one-shot HSE06 on r2SCAN+rVV10 orbitals and geometries run on a free-standing (001) film of 8 cation layers cut from monoclinic (P21/c) HfO2, in-plane lattice relaxed, with areas as cut, bare (remark: not checked against measurements; the k-mesh can miss a band edge) finished: depth of the bulk conduction band minimum below the mean vacuum level of the two faces = 2.91 eV
r2SCAN+rVV10 run on a free-standing (111) film of 5 cation layers cut from polar orthorhombic (Pca21) ZrO2, polar axis c, with 1 H2O taken up on each face and 1 × (H⁺ taken off on the positive face and H⁺ added on the negative face) per 46 Å² cell (remark: not checked against measurements; sensitive to the arrangement of H; the k-mesh can miss a band edge) finished: χ (bulk CBM, P⁺ surface) = 2.47 eV, depth of the bulk conduction band minimum below the vacuum level of the negative polar face = 2.44 eV
one-shot HSE06 on r2SCAN+rVV10 orbitals and geometries run on unsupported (100) nanosheet comprising 7 cationic layers of orthorhombic Pca21-Hf0.5Zr0.5O2, clean slab, c as the polar axis, Hf layers alternating with Zr layers (remark: not checked against measurements; the k-mesh can miss a band edge) finished: χ (bulk CBM, P⁺ surface) = 2.82 eV, depth of the bulk conduction band minimum below the vacuum level of the negative polar face = 3.07 eV